| Compound | Space group | Method | Remark | Mixing enthalpy with respect to Cm Ag$_2$HgGeSSe$_3$ and Cm Na$_2$HgGeSSe$_3$ [meV atom⁻¹] |
|---|---|---|---|---|
| HgAgNaGeSSe$_3$ | P1 | DFT (LDA) | doubtful: it includes the strain energy of another functional's geometry | 12.96 |